First-principles data

Formula; Symmetry; Case; Functional; Remark; Result
Si; Fd-3m, #227; Ca_i at the 90° Shockley partial, Burgers vector 1/6⟨112⟩, line along ⟨110⟩, glide plane (111), core structure: glide set, with the double-period reconstruction, one defect per 15.4 Å of line; r2SCAN meta-GGA; this method missed its lab check; "defect–dislocation interaction energy, attraction counted as positive, Fermi energy 0.07 eV above the valence band edge 2.08 eV; defect–dislocation interaction energy, attraction counted as positive, Fermi energy 0.59 eV above the valence band edge 2.13 eV"
GaAs; F-43m; C on Ga's site at the Ga core of the Lomer edge dislocation, Burgers vector 1/2⟨110⟩, line along ⟨110⟩, glide plane (001), core structure: 5/7 ring, one defect per 16.0 Å of line; r2SCAN meta-GGA; "this method missed its lab check in Si; includes the potential of a charged line, which depends on the cell; the crystal between the cell's cores is strongly sheared"; "defect–dislocation interaction energy, attraction counted as positive, Fermi energy 0.24 eV above the valence band edge 2.16 eV; defect–dislocation interaction energy, attraction counted as positive, Fermi energy 0.37 eV above the valence band edge 2.16 eV"
SiC; P63mc; Fe on Si's site at the C core of the basal 30° Shockley partial, 4H polytype, Burgers vector 1/3⟨1-100⟩, line along ⟨11-20⟩, glide plane (0001), core structure: glide set, with its core atoms paired along the line, one defect per 12.3 Å of line; HSE06 on r²SCAN geometries; the same calculation in r2SCAN missed its lab check in Si; "defect–dislocation interaction energy, attraction counted as positive, Fermi energy 0.46 eV above the valence band edge 1.37 eV; defect–dislocation interaction energy, attraction counted as positive, Fermi energy 2.39 eV above the valence band edge 0.81 eV"
indium phosphide (InP); F-43m, #216; V_P at the P core of the full 60° dislocation, Burgers vector 1/2⟨110⟩, line along ⟨110⟩, glide plane (111), core structure: glide set, with a 5/7 ring and a single period, one defect per 16.7 Å of line; r2SCAN meta-GGA; "this method missed its lab check in Si; includes the potential of a charged line, which depends on the cell"; "defect–dislocation binding energy for q = +1, positive for attraction 2.11 eV; defect–dislocation binding energy for q = -1, positive for attraction 2.01 eV"